Computed values

PET-OMat-S (machine-learned potential) predicts that Ba2NbSnO6 (P4/mmm) has a cell volume per atom of 14.8 Å^3/atom.